When tungsten-site arsenic in 2H-WS2 is calculated with r2SCAN+rVV10 with HSE06 band edges (remark: further charges may be stable), the N_unpaired (q = 0) is 1 and the N_unpaired (q = -1) is 0.00.
When oxygen-site chlorine in MgTa2O6 (No. 60) (Wyckoff position 8d at (0.08, 0.12, 0.59)) is calculated with r2SCAN with HSE06 band edges (remark: further charges may be stable), the N_unpaired (q = +1) is 0.00, the N_unpaired (q = 0) is 1 and the N_unpaired (q = -1) is 0.00.
We ran r2SCAN with HSE06 band edges on oxygen-site nitrogen in α-ZnP2O6 (8f site at (0.15, 0.49, 0.46)) (remark: further charges may be stable) and found that its N_unpaired (q = 0) is 1 and its N_unpaired (q = -1) is 0.00.
We ran r2SCAN+rVV10 with HSE06 band edges on a selenium-on-zinc antisite defect in MgZnSe2 (No. 31) and found that its N_unpaired (q = +2) is 0.00, its N_unpaired (q = +1) is 1, its N_unpaired (q = 0) is 0.00, its N_unpaired (q = -1) is 1 and its N_unpaired (q = -2) is 0.00.
We ran r2SCAN+rVV10 with HSE06 band edges on gallium-site magnesium in K6Na3GaSb4 (No. 194) (remark: further charges may be stable) and found that its N_unpaired (q = 0) is 1 and its N_unpaired (q = -1) is 0.00.
When interstitial H in CsNbB2O6 (Pmn21) is calculated with r2SCAN with HSE06 band edges, the N_unpaired (q = +1) is 0.00, the N_unpaired (q = 0) is 1 and the N_unpaired (q = -1) is 0.00.
When lanthanum-site vanadium in rhombohedral LaOF (No. 166) is calculated with r2SCAN with HSE06 band edges, the N_unpaired (q = +2) is 0.00, the N_unpaired (q = +1) is 1, the N_unpaired (q = 0) is 2, the N_unpaired (q = -1) is 3, the N_unpaired (q = -2) is 4 and the N_unpaired (q = -3) is 3.
When Nb on U's site in UO3 (Pm-3m) is calculated with r2SCAN with HSE06 band edges (remark: further charges may be stable; The perfect crystal gains by a distortion that a defect or a carrier set off in another calculation, so it is probably unstable at 0 K, and these numbers are for the undistorted form), the N_unpaired (q = +2) is 1 and the N_unpaired (q = -1) is 0.00.
When germanium-site antimony in Y4Ti3GeO14 (No. 166) is calculated with r2SCAN with HSE06 band edges, the N_unpaired (q = +1) is 0.00, the N_unpaired (q = 0) is 1 and the N_unpaired (q = -1) is 0.00.
When interstitial Y in SrY2O4 (Pnma) is calculated with r2SCAN with HSE06 band edges (remark: further charges may be stable), the N_unpaired (q = +3) is 0.00, the N_unpaired (q = +2) is 1 and the N_unpaired (q = 0) is 1.
We ran r2SCAN with HSE06 band edges on interstitial copper in aragonite CaCO3 (remark: further charges may be stable) and found that its N_unpaired (q = +2) is 1, its N_unpaired (q = +1) is 0.00 and its N_unpaired (q = -1) is 0.00.
We ran r2SCAN+rVV10 with HSE06 band edges on selenium-site nitrogen in Ba4SeS3 (No. 65) and found that its N_unpaired (q = +1) is 2, its N_unpaired (q = 0) is 1 and its N_unpaired (q = -1) is 0.00.
When N on Se's site in Sr4Se3S (P4/mmm) (site 2g at 0 0 0.25) is calculated with r2SCAN+rVV10 with HSE06 band edges, the N_unpaired (q = +1) is 2, the N_unpaired (q = 0) is 1 and the N_unpaired (q = -1) is 0.00.
When oxygen-site carbon in Pd(NO3)2 (No. 14) (on the 4e position, fractional coordinates 0.33, 0.19, 0.96) is calculated with r2SCAN+rVV10 with HSE06 band edges, the N_unpaired (q = +1) is 1, the N_unpaired (q = 0) is 0.00 and the N_unpaired (q = -1) is 1.
When N on S's site in CuAlGeS4 (I-4) is calculated with r2SCAN with HSE06 band edges, the N_unpaired (q = 0) is 1 and the N_unpaired (q = -1) is 0.00.
When interstitial lithium in V2O5 (No. 12) is calculated with r2SCAN+rVV10 with HSE06 band edges (remark: further charges may be stable), the N_unpaired (q = +1) is 0.00 and the N_unpaired (q = 0) is 1.